DFT results

crystal & symmetry & case & measured & theory & remark & electron effective mass [m₀] \\
\hline
SbOCl3 & P42/mnm & under an applied pressure of 1.5 GPa & - & r2SCAN+D3(BJ) & - & 1.36 \\
BiSc3O6 & R3 & - & - & BLYP & - & 1.41 \\
Ga4TeSe2S & P3m1 & - & - & r2SCAN+D4 & - & 0.17 \\
GaB4N3P2 & R3m & - & - & GFN1-xTB (tight binding) & - & 0.48 \\
BaCd2P2 & P-3m1 & +0.5% biaxial strain in the (11-20) plane & - & WC & - & 0.06 \\
Cd3SSeTe & Imm2 & - & - & TPSS & - & 0.08 \\
Na4Br3Cl & Pm-3m & - & - & optB88-vdW & - & 0.34 \\
BaAl2ZrO6 & P4/mmm & - & - & rSCAN & - & 0.65 \\
ZnO (zinc monoxide) & - & ε = +2% along [1-100], all other strain components zero & unstrained ZnO (wurtzite, P63mc): electron mass 0.24 m_e & r2SCAN+D3(BJ)-ATM & - & 0.19 \\
9R-barium metagermanate & - & - & - & DFT-PBEsol & - & 0.32 \\
Lu2Ge2O5 & P-3m1 & under an applied pressure of 2 GPa & - & DFT-PBEsol & - & 0.34 \\
KLaTi2O6 & Pmm2 & - & - & DFT-r2SCAN & doubtful & 0.75 \\
Bi2Te3 & R-3m & - & electron mass 0.58 m_e (tetradymite, density-of-states) & PBE+D3(BJ) & doubtful: the gap is so narrow that the bands may be inverted & 0.09 \\
HfGeSi2O8 & Imm2 & +2% (001) biaxial strain, out-of-plane dimension fixed & - & GLLB-SC & - & 0.41 \\
CdPbO2 & - & nanosheet, -1% in-plane biaxial strain & - & MS2 & - & 0.73 \\
cubic KCdF3 & Pm-3m & - & - & DFT-PBE & - & 0.45 \\